DFT (r2SCAN) run on Pt3Ni2CuAl9 (P3m1) finished: lattice parameter a = 4.131 Å, unit-cell parameter c = 15.18 Å
DFT (r2SCAN) run on Al3AsSb2 (I-4m2), Te substituting for As, 1 in 9 finished: lattice parameter a = 4.272 Å, unit-cell parameter c = 18.03 Å, mean dopant-site bond length (CN = 4) = 2.759 Å, relative change in volume per atom = 0.990 %
DFT (r2SCAN) run on Au3Ag (I4/mmm) finished: lattice parameter a = 4.108 Å, unit-cell parameter c = 8.283 Å
DFT (r2SCAN) run on lithium mercury bromide Li₂HgBr₄ (P4̄2m) finished: lattice parameter a = 5.928 Å, unit-cell parameter c = 5.811 Å